| Formula | Case | Theory | Remark | Result |
|---|---|---|---|---|
| amorphous In-Ga-Zn oxide (In:Ga:Zn = 5:1:6) | metal with a share of the trapped electrons at an O vacancy (charge 0) | r2SCAN | such values missed their lab check, which had only other elements; a learned potential made the glass; some sites may ionize in a larger cell; some sites include a lasting rearrangement of the glass | size of the quadrupole coupling C_Q of ¹¹⁵In (mean over 26 sites where that is In) 242 MHz; size of the quadrupole coupling C_Q of ¹¹⁵In (lowest of 26 sites where that is In) 79 MHz; size of the quadrupole coupling C_Q of ¹¹⁵In (highest of 26 sites where that is In) 377 MHz; scatter (1σ) of the size of the quadrupole coupling C_Q of ¹¹⁵In (over 26 sites where that is In) 76 MHz; size of the quadrupole coupling C_Q of ¹¹⁵In (mean over the 14 sites where it's bonded to 3 O) 262 MHz; size of the quadrupole coupling C_Q of ¹¹⁵In (mean over the 9 sites where it's bonded to 4 O) 223 MHz |
| amorphous In-Ga-O with In:Ga = 2:1 | metal with a share of the trapped electrons at an O vacancy (charge 0) | HSE06 on r2SCAN geometries | such values missed their lab check, which had only other elements; a learned potential made the glass; some sites may ionize in a larger cell; some sites aren't minima in HSE06; some sites include a lasting rearrangement of the glass | size of the quadrupole coupling C_Q of ¹¹⁵In (mean over the 19 sites where it's bonded to 5 O) 193 MHz |